Calculated properties

* Er2HfS5 (Pnma), missing S atom (v_{S}), site 8d at 0.1 0.04 0.66: HSE06 hybrid DFT (remark: further charges may be stable; 4f levels left out) double donor level (2+/+) above E_v 1.72 eV, double donor level (2+/+) below E_c 0.36 eV